Calculated properties

ScAl2B5N8 (space group Cm)
functional: r2SCAN
volume: 7.9 Å³/atom

AuBiAsBr (space group R3m), +0.8% uniaxial strain along [1-100]
functional: PBE+D3(BJ)
c: 19.90 angstrom
ρ: 8.607 g/cm3
mean nearest-neighbour distance: 2.813 angstrom
distance from bismuth to the closest atom in its first coordination shell: 2.936 angstrom
distance from bismuth to the furthest atom in its first coordination sphere: 3.302 angstrom
strain averaged over the two transverse directions: -0.336 %

ZrTiN2 (space group P4/mmm)
functional: PET-OMat-S (machine-learned potential)
minimum optical phonon frequency ω_min at the Γ point (imaginary modes negative): 216.4 cm-1

Ti6Co3Al7 (space group Pmm2), at 15 GPa
functional: PBEsol
magnetic moment per atom: 0.00 μB per atom